Computed values

Formula	Symmetry	Case	Method	Remark	RI	Optical birefringence	measured
beryllium orthosilicate	R3̄	-	revPBE+D3	of the electrons alone, at long wavelengths	1.69	0.0164	refractive index = 1.654 (phenacite, at 589 nm, single listed index), size of the birefringence = 0.016 (phenakite, single crystal, at 589 nm)
BiNbO4	Pnna	-	PBE0	of the electrons alone, at long wavelengths	2.25	0.0563	-
indium monobromide	Cmcm	r2SCAN-D4 optimized structure	DFT-r2SCAN	of the electrons alone, at long wavelengths	2.68	0.324	-
1T-stannic sulfide	-	structure relaxed with r2SCAN+rVV10	DFT-r2SCAN	of the electrons alone, at long wavelengths	2.59	0.462	refractive index = 2.85 (in the basal plane), size of the birefringence = 0.69 (CdI2 type, single crystal, at 690 nm)
euclase (BeAlSiO₄(OH))	-	-	r2SCAN0	of the electrons alone, at long wavelengths	1.62	0.0194	refractive index = 1.655 (euclase, single crystal, at 589 nm, single value), size of the birefringence = 0.019 (euclase, single crystal, at 589 nm)
tetragonal scheelite BiVO4	I41/a	-	PBE0	of the electrons alone, at long wavelengths	2.42	0.168	BiVO4 (phase not stated): refractive index = 2.45 (at 670 nm, mean index)
tetragonal BaO2	I4/mmm	-	HSEsol	of the electrons alone, at long wavelengths	1.82	0.0739	refractive index = 1.775 (at 589 nm, middle principal value)
orthorhombic copper metagermanate	-	-	PBE+D3	of the electrons alone, at long wavelengths	2.38	0.750	-
bromellite (beryllium monoxide)	-	at the r2SCAN geometry	r2SCAN with independent particles and r2SCAN's gap, at 589 nm	-	1.72	0.0150	refractive index = 1.71 (average index), size of the birefringence = 0.015 (bromellite, at 589 nm)
CdI2-type cobalt dibromide	-	using the Hubbard-U-corrected r2SCAN-rVV10 structure	r2SCAN+U+rVV10 with independent particles and G0W0's gap, at 589 nm	-	2.17	0.0784	-
rock-salt silver monochloride	Fm3̄m	at the r2SCAN geometry	r2SCAN with independent particles and HSE06's gap, at long wavelengths	-	2.07	0.000	refractive index = 2.01 (infrared window material)
B1 sodium bromide	-	structure relaxed with r2SCAN+rVV10	r2SCAN+rVV10 with independent particles and r2SCAN+rVV10's gap, at long wavelengths	-	1.72	0.000	refractive index = 1.64 (single crystal, at 589.3 nm)
lithium triniobate	P2₁/c	-	B3LYP	of the electrons alone, at long wavelengths	2.18	0.107	-
Ba9SrTi10O30	P4	-	HSEsol	of the electrons alone, at long wavelengths	2.26	0.0817	-
zinc-blende aluminium antimonide	-	-	DFT-PBEsol	of the electrons alone, at long wavelengths	3.44	0.000	refractive index = 3.1 (at 10000 nm, 300 K, transmission and reflectance)
BaHo2CuO5	Pnma	-	RPBE	of the electrons alone, at long wavelengths	2.48	0.483	-
BaSm₂Ti₄O₁₂	Pm	-	DFT-PBEsol	of the electrons alone, at long wavelengths	2.47	0.0710	-
hexagonal zinc(II) sulfide	-	-	r2SCANh	of the electrons alone, at long wavelengths	2.27	0.0218	ZnS (sphalerite, F-43m): refractive index = 2.37 (at 589 nm, mineral); ZnS (wurtzite, P63mc): size of the birefringence = 0.004 (single crystal, at 1400 nm)
gamma-CuBr	F-43m	on the r2SCAN structure	r2SCAN with independent particles and HSE06's gap, at 589 nm	-	2.28	0.000	refractive index = 2.152 (at 532 nm)
chalcopyrite zinc tin diphosphide	I4̄2d	at the r2SCAN geometry	r2SCAN with independent particles and r2SCAN's gap	at long wavelengths	3.29	0.0239	-
rock-salt potassium fluoride	-	-	B3LYP	of the electrons alone, at long wavelengths	1.37	0.000	refractive index = 1.35 (cubic, at 589 nm)
MnWO4	P2/c	on the r2SCAN+D4 structure	DFT-HSE06	on the structure from r²SCAN+D4, of the electrons alone, at long wavelengths	2.22	0.159	refractive index = 2.22 (huebnerite, at 589 nm), size of the birefringence = 0.13 (hübnerite, single crystal, at 589 nm)
orthorhombic Sb2Se3	Pnma	-	PBE+D3	of the electrons alone, at long wavelengths	4.64	1.13	refractive index = 4.939 (at 800 nm, crystalline state, ellipsometry)
francisite (BiCu₃O₂(SeO₃)₂Cl)	-	structure relaxed with r2SCAN+rVV10	r2SCAN+rVV10 with independent particles and HSE06's gap, at 589 nm	-	2.06	0.0776	-
Bi12GeO20	I23	-	revPBE	of the electrons alone, at long wavelengths	2.45	0.000	refractive index = 2.55
rock-salt PbSe	Fm-3m	on the r2SCAN+rVV10 structure	DFT-HSE06	on the structure from r²SCAN+rVV10, of the electrons alone, at long wavelengths	4.07	0.000	refractive index = 4.59 (at 3000 nm, 298 K, reflection coefficient)
orthorhombic calcium metatantalate	-	at the r2SCAN geometry	r2SCAN with independent particles and HSE06's gap, at 589 nm	-	2.12	0.0937	-
spinel zinc gallium oxide	-	-	HSE06+D3	of the electrons alone, at long wavelengths	1.90	0.000	refractive index = 2.074 (spinel, single crystal, at 300 nm, ellipsometry)
lithium metagermanate	Cmc2₁	at the r2SCAN geometry	r2SCAN with independent particles and G0W0's gap, at long wavelengths	-	1.62	0.0249	refractive index = 1.73 (orthorhombic, at 589 nm, single value)
PbO	P4/nmm	-	PBE+D3	of the electrons alone, at long wavelengths	2.56	0.139	refractive index = 2.665 (litharge), size of the birefringence = 0.13 (litharge, at 671 nm, ordinary minus extraordinary index, Li light)
BaDy2CuO5	Pnma	-	DFT (LDA)	of the electrons alone, at long wavelengths	2.97	1.01	-
sodium iodide	Fm3̄m	-	B3LYP	of the electrons alone, at long wavelengths	1.74	0.000	refractive index = 1.775 (undoped)